First-principles data

one Au adatom on free-standing monolayer 1H-MoS2 with two S vacancies, one per face at the closest possible separation, under 4% biaxial tensile strain, as adsorbed by r2SCAN+rVV10 -> q_Bader(Au) -0.28 e, Hirshfeld moment on Au 0.02 Bohr magnetons, net spin moment 1 Bohr magnetons, shortest Au–Mo distance d_min 2.71 Å
ZrC (Fm-3m, No. 225), Au_i diffusion by r2SCAN meta-GGA -> QTAIM charge of Au in the ground-state configuration -1.03 e, magnetic moment of Au in the lowest-energy state 0 Bohr magnetons, relaxation volume in the lowest-energy state 28.7 Å3, shortest Au-Zr distance in the lowest-energy state 2.60 Å, shortest Au-C distance in the lowest-energy state 2.67 Å